First-principles data

Formula & Space group & Functional & Remark & Result \\
\hline
triclinic P7SbSn4Zn4 & #1 & PBEsol & - & direction-averaged hole mass m_h (harmonic mean) 0.113 m0; mixing enthalpy with respect to I-42d ZnSnSb2 and I-42d ZnSnP2 21.36 meV per atom \\
Na6AuCuO4 & Cmmm & PBE & doubtful & direction-averaged hole mass m_h (harmonic mean) 6.743 m0 \\